Calculated properties

formula  space group  theory  computed band gap [eV]  measured
tetragonal LaPt2Ge2  P4/nmm, #129  DFT (r2SCAN)  0.00  LaPt2Ge2 (P21/c): band gap = 0 eV (a metal, no gap)
rhombohedral Sr4ZnRe2O12  R-3m, #166  GW (G0W0@r²SCAN)  3.68  -
monoclinic Hf4Zr2Ga3N3  C2/c, #15  DFT (r2SCAN)  0.00  -
monoclinic Li2ScNpS4  P2/m, #10  hybrid DFT (HSE06)  0.72  -